* GeSi8C (R3m): TM density of states within about 0.4 eV of the Fermi level 0.078 states/eV per atom
* rock-salt indium arsenide (Fm-3m), neutral In monovacancy (V(In)), 32-atom simulation cell, As-rich chemical potentials: r2SCAN (remark: doubtful) defect formation energy 1.38 eV
* ZrNb3C4 (R-3m), neutral Zr monovacancy (V(Zr)), periodic cell with 32 atoms: r2SCAN mean outward shift of the defect site's first shell of neighbours 0.064 Å, largest shift of a host atom 0.071 Å
* D022 tantalum trialuminide, substitutional Au impurity at the Ta site (Au(Ta)), 1 out of 9: OFR2 (remark: doubtful: it includes the strain energy of another functional's geometry) substitution energy 1.64 eV